Computed values

crystal, symmetry, case, method, result
Ca2ZnN2, I4/mmm, "neutral N vacancy, N-rich", r²SCAN+rVV10, formation enthalpy 2.07 eV
GeSi7, P63mc, -, "the study of doping limits (r²SCAN, against HSE06's band edges)", "p-type dopability limit above the valence band edge -1.54 eV; upper limit of the Fermi level under n-type doping, measured down from the CBM -1.22 eV"
Pt₄Si(112) surface, P4/nmm, -, r2SCAN meta-GGA, electron work function 5.43 eV
InTh₃N(100) surface, Pm3̄m, -, r2SCAN meta-GGA, surface energy σ 1.13 J/m²
TlPt₄Pd₂Mg₅, P4/mmm, -, DFT (PBEsol), total magnetic moment per atom 0.00 Bohr magnetons per atom
YTe₂, C2/m, -, r2SCAN meta-GGA, total magnetic moment per atom 0.00 Bohr magnetons per atom
La2MgGeO6, R-3, interstitial H, r2SCAN meta-GGA, binding energy E_b of one inserted H atom -3.16 eV; ΔV on adding one H atom 6.3 Å^3; change in the cell's net magnetic moment due to a single hydrogen interstitial 1 Bohr magnetons
ordered IrSb₁.₅As₁.₅(112̄0) surface, R3̄, -, r²SCAN+rVV10, surface energy σ 1.45 J/m²
Sn₄ZrGaLuO₁₃, C2/m, -, HSE06 hybrid DFT, atomic volume 12.8 A^3/atom
Zn₂Be₂Ni₄Si, I4mm, -, r2SCAN meta-GGA, E_form -0.33 eV atom⁻¹
BaSr2GeO5, I4/mcm, (101) surface, r2SCAN meta-GGA, ionization energy 4.57 eV
Ac5Mg2AlSi2N10, P21/m, -, HSE06 hybrid DFT, theoretical smallest valence-to-conduction band separation at the same k-point 1.96 eV; theoretical fundamental gap including spin–orbit effects 1.69 eV
rock-salt CrN(100) surface, -, -, r²SCAN+rVV10, surface energy σ 2.10 J/m²
ordered CuGaSe₀.₅S₁.₅, C2, -, "the study of doping limits (r²SCAN, against HSE06's band edges)", "upper limit of the Fermi level under n-type doping, measured down from the CBM 0.63 eV; p-type dopability limit above the valence band edge -0.27 eV"
W₃₁N₄₈, P3̄1m, -, BEEF-vdW, atomic volume 11.2 A^3/atom
Al₂CdSiP₄, Pc, -, HSE06 hybrid DFT, theoretical smallest valence-to-conduction band separation at the same k-point 2.21 eV; theoretical fundamental gap including spin–orbit effects 2.14 eV
Ag2SnBr4, I4/mmm, -, r²SCAN+rVV10, incompressibility 36 GPa
Li3SrCaPN4, P21, -, r2SCAN meta-GGA, total magnetic moment per atom 0.00 Bohr magnetons per atom
ThCa₂B₆C₆, Pbam, -, DFT (PBEsol), E_form -0.39 eV atom⁻¹
CaHf2N3, P-3m1, -, r²SCAN+rVV10, total magnetic moment per atom 0.00 Bohr magnetons per atom
NiCo, R3̄m, -, r2SCAN meta-GGA, E_form 0.02 eV atom⁻¹
Al₄BeB₂O₁₀, Pc, -, HSE06 hybrid DFT, theoretical bandgap energy 8.13 eV
Al₂GaScO₆, Pna2₁, -, r2SCAN meta-GGA, E_form -3.11 eV atom⁻¹
Ag2Al2TeS3, C2, -, HSEsol, E_form -0.77 eV atom⁻¹